Computed values

formula & theory & nuclear-spin memory qubits per defect center \\
\hline
NV⁻ center in 3C-SiC with 2.4% ¹³C and 1.05% ²⁹Si under (+1, +1, 0)% strain & r²SCAN hyperfine tensors & 0.478 \\
NV⁻ center in 3C-SiC with 2.7% ¹³C and 2% ²⁹Si under (+2, +2, +2)% strain & r²SCAN hyperfine tensors & 0.666 \\